Computed values

With HSE, we obtain for the (101) surface of BaLaCuS3 [Pnma] (ending in Ba over S, S and S, from the bulk band edges) an electron affinity χ of 1.6 eV.
With HSE, we obtain for the (001) surface plane of Ge1 S3 Sr1 [C2/m] (top layer SrS3, then 2 Ge, from the bulk band edges) an electron affinity χ of 2.7 eV.